DFT results

At the DFT (r2SCAN) level, Al₂In₃GaN₂As₄ (#8) shows a mass per unit volume of 5.294 g/cm3, an average distance from each atom to its closest neighbor of 2.263 Å, a unit-cell edge length a of 20.08 Å, a b of 3.812 Å, a lattice constant c of 6.899 Å and a conventional unit cell angle β of 109.1 degrees.
According to DFT (r2SCAN), Ce4B3C5 (Pmm2) has a mass per unit volume of 6.805 g/cm3, an average distance from each atom to its closest neighbor of 1.823 Å, a unit-cell edge length a of 3.380 Å, a b of 3.827 Å, a lattice constant c of 12.32 Å and a mean bond length at the Ce site for 11-fold coordination of 2.725 Å.
According to DFT (r2SCAN), Zn2AlInN2O2 (Pc) has a mass per unit volume of 5.572 g/cm3, an average distance from each atom to its closest neighbor of 1.933 Å, a unit-cell edge length a of 5.349 Å, a b of 6.526 Å, a lattice constant c of 5.678 Å and a conventional unit cell angle β of 90.18 degrees.
At the DFT-PBEsol level, WSi₃O₈ (#21) shows a mass per unit volume of 5.689 g/cm3, an average distance from each atom to its closest neighbor of 1.805 Å, a unit-cell edge length a of 5.106 Å, a b of 8.832 Å, a lattice constant c of 5.126 Å and a mean bond length at the W site for 6-fold coordination of 1.976 Å.
At the DFT (r2SCAN) level, Cr₃Pt₃Au₂ (#65) (remark: not the ground state) shows a mass per unit volume of 15.06 g/cm3, an average distance from each atom to its closest neighbor of 2.726 Å, a unit-cell edge length a of 7.685 Å, a b of 7.966 Å, a lattice constant c of 4.089 Å and a mean bond length at the Pt site for 12-fold coordination of 2.814 Å.
According to DFT (r2SCAN), V2W2BC3 (Cm) has a mass per unit volume of 11.22 g/cm3, an average distance from each atom to its closest neighbor of 2.002 Å, a unit-cell edge length a of 6.083 Å, a b of 6.413 Å, a lattice constant c of 4.213 Å and a conventional unit cell angle β of 111.6 degrees.
At the DFT (r2SCAN) level, NbMo₄WCN₅ (#6) shows a mass per unit volume of 10.02 g/cm3, an average distance from each atom to its closest neighbor of 2.172 Å, a unit-cell edge length a of 5.004 Å, a b of 2.891 Å, a lattice constant c of 8.512 Å and a conventional unit cell angle β of 90.12 degrees.
At the DFT (r2SCAN) level, W4Mn3Cr5Ge2Si2 (Fmm2) shows a mass per unit volume of 10.64 g/cm3, an average distance from each atom to its closest neighbor of 2.564 Å, a unit-cell edge length a of 8.804 Å, a b of 8.805 Å, a lattice constant c of 10.96 Å and a mean bond length at the Mn site for 14-fold coordination of 2.765 Å.
According to DFT (r2SCAN), Ti₃Si₅Ge (#5) has a mass per unit volume of 4.608 g/cm3, an average distance from each atom to its closest neighbor of 2.566 Å, a unit-cell edge length a of 4.737 Å, a b of 8.219 Å, a lattice constant c of 6.602 Å and a conventional unit cell angle β of 90.01 degrees.
At the HSE06+D3 level, AlInGa₄Te₃S₃ (#8) shows a mass per unit volume of 4.659 g/cm3, an average distance from each atom to its closest neighbor of 2.450 Å, a unit-cell edge length a of 16.94 Å, a b of 3.876 Å, a lattice constant c of 10.21 Å and a conventional unit cell angle β of 107.0 degrees.
At the DFT (r2SCAN) level, Ta₃TiSi₄ (#36) shows a mass per unit volume of 9.716 g/cm3, an average distance from each atom to its closest neighbor of 2.487 Å, a unit-cell edge length a of 7.511 Å, a b of 9.944 Å, a lattice constant c of 6.435 Å and a mean bond length at the Ti site for 7-fold coordination of 2.626 Å.
According to DFT-PBEsol, YNp₃Sb₄ (#221) has a mass per unit volume of 9.347 g/cm3, an average distance from each atom to its closest neighbor of 3.058 Å, a unit-cell edge length a of 6.115 Å, a mean bond length at the Np site for 6-fold coordination of 3.058 Å and a mean bond length at the Y site for 6-fold coordination of 3.058 Å.
According to DFT (r2SCAN), Sc₆IrRh₃Sn₂ (#107) has a mass per unit volume of 7.430 g/cm3, an average distance from each atom to its closest neighbor of 2.838 Å, a unit-cell edge length a of 4.476 Å, a lattice constant c of 22.49 Å, a mean bond length at the Ir site for 13-fold coordination of 2.949 Å and a mean bond length at the Rh site for 13-fold coordination of 2.948 Å.
At the DFT-PBEsol level, MnCuZn₂ (#47) shows a mass per unit volume of 8.274 g/cm3, an average distance from each atom to its closest neighbor of 2.574 Å and a mean bond length at the Cu site for 12-fold coordination of 2.600 Å.
According to DFT (r2SCAN), Hf₂Ti₄BiSb (#2) has a mass per unit volume of 9.152 g/cm3, an average distance from each atom to its closest neighbor of 2.843 Å, a unit-cell edge length a of 5.592 Å, a b of 5.593 Å, a lattice constant c of 10.39 Å and a mean bond length at the Sb site for 9-fold coordination of 2.921 Å.
At the DFT-PBEsol level, Fe₂CoAuN (#123) shows a mass per unit volume of 11.49 g/cm3, an average distance from each atom to its closest neighbor of 2.059 Å, a mean bond length at the Co site for 2-fold coordination of 1.898 Å and a mean bond length at the Fe site for 2-fold coordination of 1.906 Å.
According to DFT (r2SCAN), Cu₄AlGa₃Se₂Te₆ (#1) has a mass per unit volume of 5.643 g/cm3, an average distance from each atom to its closest neighbor of 2.495 Å, a unit-cell edge length a of 7.240 Å, a b of 7.250 Å, a lattice constant c of 8.383 Å and a mean bond length at the Ga site for 4-fold coordination of 2.609 Å.
According to DFT (r2SCAN), CoRu₃Ni₃ (#44) has a mass per unit volume of 10.61 g/cm3, an average distance from each atom to its closest neighbor of 2.491 Å, a unit-cell edge length a of 2.599 Å, a b of 3.615 Å, a lattice constant c of 17.92 Å and a mean bond length at the Ru site for 12-fold coordination of 2.589 Å.
At the DFT (r2SCAN) level, BaCa2Pb (Cmcm) shows a mass per unit volume of 4.336 g/cm3, an average distance from each atom to its closest neighbor of 3.391 Å and a mean bond length at the Pb site for 9-fold coordination of 3.505 Å.
At the DFT (r2SCAN) level, Cd₂Sn₂BiSb₃ (#5) shows a mass per unit volume of 6.022 g/cm3, an average distance from each atom to its closest neighbor of 2.835 Å, a unit-cell edge length a of 14.65 Å, a b of 6.577 Å, a lattice constant c of 6.644 Å and a conventional unit cell angle β of 116.8 degrees.
According to DFT-PBEsol, CoPd₅Cu₆Sn₄ (#69) has a mass per unit volume of 10.36 g/cm3, an average distance from each atom to its closest neighbor of 2.699 Å, a unit-cell edge length a of 7.684 Å, a b of 7.801 Å, a lattice constant c of 15.47 Å and a mean bond length at the Co site for 12-fold coordination of 2.733 Å.
According to hybrid DFT (HSE06), Sc₃Ga₅N₈ (#119) has a mass per unit volume of 4.932 g/cm3, an average distance from each atom to its closest neighbor of 1.987 Å, a unit-cell edge length a of 6.573 Å, a lattice constant c of 9.281 Å, a mean bond length at the Sc site for 4-fold coordination of 2.067 Å and a mean bond length at the Ga site for 4-fold coordination of 1.980 Å.
At the hybrid DFT (HSE06) level, Zn₂ZrTi₂SnO₁₀ (#8) shows a mass per unit volume of 5.015 g/cm3, an average distance from each atom to its closest neighbor of 1.931 Å, a unit-cell edge length a of 10.05 Å, a b of 3.820 Å, a lattice constant c of 10.30 Å and a conventional unit cell angle β of 92.15 degrees.
At the DFT (r2SCAN) level, Sn₆Ge₂TeSe₇ (#139) shows a mass per unit volume of 6.011 g/cm3, an average distance from each atom to its closest neighbor of 2.927 Å, a unit-cell edge length a of 5.972 Å, a lattice constant c of 23.83 Å, a mean bond length at the Te site for 6-fold coordination of 3.006 Å and a mean bond length at the Se site for 6-fold coordination of 2.981 Å.
According to DFT-PBEsol, CsPbInBrCl₅ (#1) has a mass per unit volume of 3.598 g/cm3, an average distance from each atom to its closest neighbor of 2.680 Å, a unit-cell edge length a of 7.048 Å, a b of 7.182 Å, a lattice constant c of 7.414 Å and a mean nearest-neighbor distance dNN(Cl) of 2.530 Å.
According to hybrid DFT (HSE06), IrAsSe (P213) has a mass per unit volume of 10.97 g/cm3, an average distance from each atom to its closest neighbor of 2.431 Å, a unit-cell edge length a of 5.940 Å and a mean bond length at the Se site for 4-fold coordination of 2.481 Å. In experiments on IrAsSe (pyrite-type derivative), the density is 10.97 g/cm³ (298 K, X-ray density).
At the DFT-PBEsol level, Hg₂MgCd₅Te₈ (#6) shows a mass per unit volume of 6.093 g/cm3, an average distance from each atom to its closest neighbor of 2.806 Å, a unit-cell edge length a of 7.947 Å, a b of 4.602 Å, a lattice constant c of 15.21 Å and a conventional unit cell angle β of 100.1 degrees.
At the rev-vdW-DF2 level, Tl₂TaNbO₂Br₈ (#1) shows a mass per unit volume of 5.917 g/cm3, an average distance from each atom to its closest neighbor of 2.464 Å, a unit-cell edge length a of 6.866 Å, a b of 7.845 Å, a lattice constant c of 8.661 Å and a mean nearest-neighbor distance dNN(Nb) of 1.826 Å.
According to DFT-PBEsol, Ag5AuSn4Sb4 (P-1) (remark: doubtful: the cells may differ in a second way, such as a distortion that only some of them made, so their differences needn't come from the stated change) has a mass per unit volume of 8.601 g/cm3, an average distance from each atom to its closest neighbor of 2.781 Å, a unit-cell edge length a of 6.819 Å, a b of 6.868 Å and a lattice constant c of 7.792 Å.
According to DFT (r2SCAN), Al₃GaSe₃S₂ (#8) has a mass per unit volume of 4.144 g/cm3, an average distance from each atom to its closest neighbor of 2.457 Å, a unit-cell edge length a of 12.43 Å, a b of 3.731 Å, a lattice constant c of 9.434 Å and a conventional unit cell angle β of 124.2 degrees.
According to hybrid DFT (HSE06), La₂YIn₃Se₆ (#12) has a mass per unit volume of 5.321 g/cm3, an average distance from each atom to its closest neighbor of 3.009 Å, a unit-cell edge length a of 7.450 Å, a b of 12.89 Å, a lattice constant c of 8.089 Å and a conventional unit cell angle β of 107.9 degrees.
At the hybrid DFT (HSE06) level, Al₄InGaP₄As₂ (#8) shows a mass per unit volume of 3.556 g/cm3, an average distance from each atom to its closest neighbor of 2.391 Å, a unit-cell edge length a of 20.60 Å, a b of 3.964 Å, a lattice constant c of 6.867 Å and a conventional unit cell angle β of 109.4 degrees.